- Y3MgN, slab cut parallel to the (10-10) plane, approx. thickness: 8 Å, orientation: {211} (parent cubic basis), substitution: Lu for outermost Y: SOGGA workfunction 3.02 eV
- Ti2TaNbN4 (I4/mmm), (100) surface, 10.8 Å film: DFT (PBEsol) workfunction 3.09 eV
- CuAg4, slab cut parallel to the (001) plane, approx. thickness: 9 Å, orientation: {111} (parent cubic basis), substitution: Zn for outermost Ag: DFT (PBEsol) workfunction 4.54 eV
- Ag2Cu4Al (R3m), (11-20) surface, 6.8 Å film: rVV10 workfunction 4.49 eV
- (1 1 0)-oriented SnIn8 surface (I4/mmm, no. 139), 13.6 Å thick: DFT (PBEsol) workfunction 4.08 eV
- (1 1 0)-oriented Ni2PdFe2Mn surface (P4/mmm, no. 123), 7.4 Å thick: DFT (r2SCAN) workfunction 4.55 eV
- ZrNbSb (Pnma), (100) surface, 14.7 Å film: DFT (PBEsol) workfunction 3.17 eV
- (0 0 1)-oriented NiPt3Ta surface (C2/c, no. 15), 6.7 Å thick: hybrid DFT (HSE06) workfunction 5.12 eV
- Sc2CoIn (P4/mmm), (110) surface, 8.9 Å film: vdW-DF2 (remark: doubtful) workfunction 4.08 eV
- Ti2N (P-31m), (10-10) surface, 11.8 Å film: DFT (r2SCAN) workfunction 3.19 eV
- CaPd2Sb (Pnma), (100) surface, 11.3 Å film: DFT (r2SCAN) workfunction 4.31 eV
- (1 0 0)-oriented ZnCu2Sr2 surface (Immm, no. 71), 6.3 Å thick: hybrid DFT (HSE06) workfunction 2.64 eV
- (1 1 0)-oriented GaMn2Mo surface (P4/mmm, no. 123), 4.2 Å thick: DFT (r2SCAN) (remark: doubtful) workfunction 4.66 eV
- NiBi (nickel bismuthide) (Cmcm, no. 63), (1 0 0) facet, 9.2 Å thick: HSE03+SOC workfunction 4.36 eV
- (11-20)-oriented Cu2PdSc4Mg surface (R-3m, no. 166), 7.0 Å thick: hybrid DFT (HSE06) workfunction 3.63 eV
- (1 0 0)-oriented In5Pt surface (I4/mcm, no. 140), 7.0 Å thick: DFT (r2SCAN) workfunction 4.09 eV